{"formula": "RbSnCl₃ (rubidium tin trichloride)", "sg": "Amm2", "case": "(010)-oriented surface, 7.6 Å thick", "xc": "MS0", "remark": "doubtful: the cells may differ in a second way, such as a distortion that only some of them made, so their differences needn't come from the stated change", "theoretical smallest valence-to-conduction band gap at the same k-point [eV]": 3.132}
{"formula": "LaIr3Pt2", "sg": "P6/mmm", "case": "Co substituting for Pt, 1 in 12", "xc": "GGA-PBEsol", "energy of substitution [eV]": 0.87}
{"formula": "Sc2NiAg", "sg": "P4/mmm", "case": "(110) surface, 4.5 Å film", "xc": "r²SCAN", "surface energy σ [J m⁻²]": 1.20}
{"formula": "Cu₄Ni₃ (100) surface", "sg": "C2/m", "case": "5.4 Å thick", "xc": "PBEsol+SOC", "total magnetic moment per atom [μB per atom]": 0.14}